Computed values

polar orthorhombic (Pca21) ZrO2, lattice-matched to the polar phase's (001) plane under -2% biaxial strain, in its own preferred orientation by energy by r2SCAN+rVV10 => mean net Bader charge of Zr 2.69 e, mean net Bader charge of O -1.34 e